formula	space group	case	theory	result
tetragonal SnO	-	point defect Fe_Sn, on 1 of 16 sublattice sites	r2SCAN+rVV10	substitutional energy 0.78 eV
triclinic MgTiO3(100) surface	P-1	film thickness 10.0 Å	DFT-r2SCAN	ionization energy 5.83 eV
Fe2HfF8	I-42m	(110) surface, 7.0 Å film	SOGGA	ionization energy 5.50 eV
orthorhombic CuCrO4	Cmcm	-	DFT-HSE06	magnetic moment per atom 0.17 μB/atom